[r2SCAN meta-GGA] YNi9Si3 in C2/m: optical dielectric constant (real part, 633 nm) = -7.7, imaginary part of the relative permittivity at 633 nm = 21
[r2SCAN meta-GGA] orthorhombic Nb5 Rh1 in Cmmm: optical dielectric constant (real part, 633 nm) = -16, imaginary part of the relative permittivity at 633 nm = 30
[r2SCAN meta-GGA] rhombohedral C3 Hf4 Pd1 in R-3m: optical dielectric constant (real part, 633 nm) = 0.01, imaginary part of the relative permittivity at 633 nm = 18
[r2SCAN meta-GGA] Ta2NbSi6 in C222: optical dielectric constant (real part, 633 nm) = 20, imaginary part of the relative permittivity at 633 nm = 15
[r2SCAN meta-GGA] orthorhombic Cu4 Ge4 Ho3 in Immm: optical dielectric constant (real part, 633 nm) = 6.3, imaginary part of the relative permittivity at 633 nm = 18
[r2SCAN+rVV10] rhombohedral Ta1 Te8 Zr3 in R-3m: optical dielectric constant (real part, 633 nm) = 1.8, imaginary part of the relative permittivity at 633 nm = 5.0
[r2SCAN meta-GGA] cubic In1 Mg1 Sr2 in Fm-3m: optical dielectric constant (real part, 633 nm) = -6.4, imaginary part of the relative permittivity at 633 nm = 18
[r2SCAN meta-GGA] monoclinic Au1 C1 Ti3 in P21/m: optical dielectric constant (real part, 633 nm) = -0.79, imaginary part of the relative permittivity at 633 nm = 21